Simulation summary

dissociation of adsorbed (CH₃)₂NNH₂ into adsorbed CH₃N(CH₂)NH₂ and H on CH₂CHCH₂-precovered Mo(110) (2.7 CH₂CHCH₂ per nm²), surface cell area 1.12 nm² / r²SCAN+rVV10//rev-vdW-DF2 (remark: the same calculation in rev-vdW-DF2 missed its lab check on clean surfaces' barriers) / activation energy from the adsorbed reactant: 0.39 eV / transition-state destabilization relative to the clean surface, both energies referenced to the gas (positive = less stable): 0.74 eV
reaction IrCp(CO)2* → Ir(CO)2* + (Cp)* on Ir(211) precovered with 5.5 H per nm², surface cell area 1.82 nm² / RPBE//rev-vdW-DF2 (remark: an adsorbate's ring lies on the surface, and has nearly left its metal; the saddle is mainly another motion than the bond's breaking) / activation energy from the adsorbed reactant: 0.07 eV
Cl loss from adsorbed SiHCl₃ to give SiHCl₂* and Cl* on Co/Si-terminated CoSi(100) with 20.5 atoms/nm² of predeposited Co, surface cell area 1.17 nm² / r²SCAN+rVV10//rev-vdW-DF2 (remark: the same calculation in rev-vdW-DF2 missed its lab check on clean surfaces' barriers; the energy of spin polarization is rev-vdW-DF2's; it may split as it lands; the slab's lower magnetic state isn't used; further bonds break past the saddle) / activation energy from the adsorbed reactant: 0.16 eV
the reaction CH3N(CH3)CH2CHNCH* → N(CH3)2* + CH2CHNCH* on Al-terminated NiAl(100) / optB88-vdW//rev-vdW-DF2 (remark: the same calculation in rev-vdW-DF2 missed its lab check) / activation energy from the adsorbed reactant: 0.72 eV
dissociation of adsorbed H₂O into adsorbed OH and H on CH₂CHCH₂-precovered Rh(111) (3.0 CH₂CHCH₂ per nm²), surface cell area 1.01 nm² / rev-vdW-DF2 (remark: this method missed its lab check on clean surfaces' barriers) / activation energy from the adsorbed reactant: 0.71 eV / reverse activation barrier from the separately adsorbed products: 0.82 eV / transition-state energy referenced to the vapor-phase reactant: 0.37 eV
reaction Ru(EtCp)2* → Ru(cyclo[C(CH2CH3)CCHCHCH])(EtCp)* + H* on Ru(10-15) precovered with 5.9 O per nm², surface cell area 1.69 nm² / optB88-vdW//rev-vdW-DF2 (remark: the same calculation in rev-vdW-DF2 missed its lab check on clean surfaces' barriers; the layer rearranges into a higher form than its reference, and a lower one may exist; an adsorbate's ring lies on the surface, and has nearly left its metal; an adsorbed state may be short-lived; the search may have missed a lower arrangement of the layer) / activation energy from the adsorbed reactant: 0.77 eV
MoF₅(ads) → MoF₄(ads) + F(ads) on Mo₃Si(110) (Si termination, Cl precoverage 7.4 nm⁻²), surface cell area 1.35 nm² / rev-vdW-DF2 (remark: this method missed its lab check on clean surfaces' barriers; the layer rearranges into a higher form than its reference, and a lower one may exist; it may split as it lands; the saddle has no imaginary mode on a rigid slab) / activation energy from the adsorbed reactant: 0.58 eV
elementary step CH₃NH₂* → CH₂NH₂* + H* on the Al/Cu-terminated θ-CuAl₂(101) surface / rev-vdW-DF2 (remark: this method missed its lab check) / activation energy from the adsorbed reactant: 1.65 eV / transition-state energy referenced to the vapor-phase reactant: 0.59 eV
reaction O2* → 2 O* on Si-terminated ZrSi2(021) (axes c < a < b) / r²SCAN+rVV10//rev-vdW-DF2 (remark: the same calculation in rev-vdW-DF2 missed its lab check; it probably has a faster way to split; the saddle is mainly another motion than the bond's breaking) / activation energy from the adsorbed reactant: 0.10 eV / transition-state energy referenced to the vapor-phase reactant: -2.74 eV
CH₃CH(CH₃)NCHCHNC(CH₂)CH₃(ads) → CH₃CH(CH₃)NCH(ads) + CH₃C(CH₂)NCH(ads) on NiSi(010) (Ni–Si termination, axis order b < a < c) / RPBE//rev-vdW-DF2 (remark: the saddle has no imaginary mode on a rigid slab; may include a sideways shift of the top layer, which this method favours) / activation energy from the adsorbed reactant: 1.64 eV / transition-state energy referenced to the vapor-phase reactant: -0.45 eV
the reaction Al(hfac)Cl* → Al(hfac)* + Cl* on Al/Cu-terminated η2-CuAl(001) (axes b < c < a), hfac: hexafluoroacetylacetonate / rev-vdW-DF2 (remark: this method missed its lab check) / activation energy from the adsorbed reactant: 0.63 eV
*HfH(NH)Cl → *HfH(NH) + *Cl on the Hf/N-terminated HfN(100) facet / optB88-vdW//rev-vdW-DF2 (remark: the same calculation in rev-vdW-DF2 missed its lab check) / activation energy from the adsorbed reactant: 0.93 eV
the reaction cyclo[C(CH3)(SiI3)CHCHCHCH]* → cyclo[C(CH3)(SiI2)CHCHCHCH]* + I* on Si-terminated HfSi(210) (axes b < c < a) / optB88-vdW//rev-vdW-DF2 (remark: the same calculation in rev-vdW-DF2 missed its lab check; an adsorbate has partly split; the barrier may be too low, as DFT didn't follow the whole path; it probably has a faster way to split; the top lies below the separated reactants or products) / activation energy from the adsorbed reactant: -0.02 eV
MoI₄(ads) → MoI₃(ads) + I(ads) on Si-terminated tetragonal MoSi₂(112), N(CH₃)₂-precovered at 4.0 nm⁻², surface cell area 1.24 nm² / RPBE//rev-vdW-DF2 (remark: it may split as it lands; the saddle has no imaginary mode on a rigid slab; the layer rearranges into a higher form than its reference, and a lower one may exist; the reactant is unbound in this method, so this means little) / activation energy from the adsorbed reactant: 1.60 eV
surface reaction cyclo[C(CH₃)(SiI)CHCHCHCH](ads) → cyclo[C(CH₃)(Si)CHCHCHCH](ads) + I(ads) on ScSi(010) with Sc/Si termination (cell with c < a < b) / rev-vdW-DF2 (remark: this method missed its lab check) / activation energy from the adsorbed reactant: 0.03 eV
reaction CH2C* → CH2* + C* on Al-terminated D023-ZrAl3(110) / optB88-vdW//rev-vdW-DF2 (remark: the same calculation in rev-vdW-DF2 missed its lab check) / activation energy from the adsorbed reactant: 1.59 eV
dissociation step *CCHCH₂CHCCHCO → *CHCCHCH₂CHC + *CO on the (111) facet of Pt / r²SCAN+rVV10//rev-vdW-DF2 (remark: the same calculation in rev-vdW-DF2 missed its lab check) / activation energy from the adsorbed reactant: 1.13 eV
the reaction Co(iPr-dad)2* → Co(CH3CH(CH3)NCHCNCH(CH3)CH3)(iPr-dad)* + H* on Si-terminated CoSi2(111) precovered with 0.7 iPr-dad per nm², 1.49 nm² cell, iPr-dad: 1,4-diisopropyl-1,4-diazabutadiene / optB88-vdW//rev-vdW-DF2 (remark: the same calculation in rev-vdW-DF2 missed its lab check on clean surfaces' barriers) / activation energy from the adsorbed reactant: 1.11 eV / transition-state destabilization relative to the clean surface, both energies referenced to the gas (positive = less stable): 0.25 eV
surface reaction Ni(CH₂CHCH₂)₂* → Ni(CH₂CHCH₂)(CH₂CHCH)* + H* over Si-terminated NiSi₂(111) with a preadsorbed H density of 7.8 per nm², surface cell area 1.15 nm² / RPBE//rev-vdW-DF2 (remark: the layer rearranges into a higher form than its reference, and a lower one may exist; the barrier may be too high, as the path starts above the reactants' lowest state) / activation energy from the adsorbed reactant: 1.85 eV
decomposition of AlI* to Al* and I* on the (110) surface of RhAl, Al/Rh-terminated and precovered with 7.9 P per nm², surface cell area 1.01 nm² / optB88-vdW//rev-vdW-DF2 (remark: the same calculation in rev-vdW-DF2 missed its lab check on clean surfaces' barriers; the surface itself rearranges; the layer rearranges into a lower form than its reference; the layer has a lower arrangement that the search missed; counts from the reactant's rearranged layer; the search may have missed a lower arrangement of the layer) / activation energy from the adsorbed reactant: 1.43 eV
the reaction SiHN(CH3)2* → N(CH3)2* + SiH* on Si/Ti-terminated Ti5Si3(0001) / r²SCAN+rVV10//rev-vdW-DF2 (remark: the same calculation in rev-vdW-DF2 missed its lab check; run without spin, with rev-vdW-DF2's change with spin added; the program warned about an electronic state) / activation energy from the adsorbed reactant: 1.12 eV
Ta(CH₃O)₄* → Ta(CH₃O)₃* + CH₃O* on TaN(101̄1) (ε phase, N-term.) / rev-vdW-DF2 (remark: this method missed its lab check) / activation energy from the adsorbed reactant: 0.67 eV
reaction SiCl* → Cl* + Si* on Si-terminated tetragonal WSi2(112) precovered with 14.5 Si per nm², surface cell area 1.24 nm² / rev-vdW-DF2 (remark: this method missed its lab check on clean surfaces' barriers; the surface itself rearranges; the layer rearranges into a lower form than its reference; the search may have missed a lower arrangement of the layer) / activation energy from the adsorbed reactant: 0.87 eV
reaction Al(Me-amd)I* → Al(Me-amd)* + I* on Al-terminated Ni2Al3(10-11), Me-amd: N,N'-dimethylacetamidinate / rev-vdW-DF2 (remark: this method missed its lab check) / activation energy from the adsorbed reactant: 0.42 eV